Computed values

Crystal, Symmetry, Case, measured, Functional, Remark, Calculated band gap [eV]
La3MoAs5, P4bm, -, -, r²SCAN+rVV10, -, 0.0
Ta3Mo3C, Fd-3m, -, -, DFT (r2SCAN), -, 0.0
LiInSnP2S, Pca21, -, -, hybrid DFT (HSE06), -, 2.2
Ca2FeNbO6, P21/c, -, -, hybrid DFT (HSE06), -, 3.5
VSe, R-3m, -, -, hybrid DFT (HSE06), -, 2.3
NaNbVI6, P42/m, -, -, DFT (r2SCAN), -, 0.3
MgCN2, Cmcm, -, -, hybrid DFT (HSE06), -, 4.8
Ba4CoFeN4, P21/m, -, -, hybrid DFT (HSE06), -, 0.3
Ga2Sn2O3, P21/m, -, -, r²SCAN+rVV10, -, 0.0
Cr2SnTe5, C2/m, -, -, r²SCAN+rVV10, -, 0.0
Ga3P4, Cmc21, -, -, r²SCAN+rVV10, -, 0.0
ZrNb3Fe8, P-4m2, -, -, DFT (r2SCAN), -, 0.0
Ni2HfZrS6, P2/m, -, -, r²SCAN+rVV10, -, 0.0
Ga2O, P-1, -, -, DFT (r2SCAN), -, 0.0
Zn6Fe10S21, P1, -, -, hybrid DFT (HSE06), -, 1.3
MnGa3O6, P-1, -, -, r²SCAN+U, -, 1.8
Be3WO6, R3, -, -, hybrid DFT (HSE06), -, 5.3
PmP2O6Br, P21, -, -, r²SCAN+rVV10, 4f levels left out, 5.2
GeS2, F222, start: r²SCAN, GeS2 (phase not stated): band gap = 3.4 eV, GW (G₀W₀@r²SCAN), -, 5.0
CuSn2O3, P21, NM calculation, -, r²SCAN+rVV10, -, 0.0
Mn3AlAs3, C2221, -, -, r²SCAN+rVV10, -, 0.7
RbTlI2Br2, Pnma, -, -, GW (G₀W₀@r²SCAN), -, 3.9
Ti2OSe2, I4/mmm, -, -, r²SCAN+rVV10, -, 0.0
BeB2ON2, P3m1, -, -, DFT (r2SCAN), -, 4.1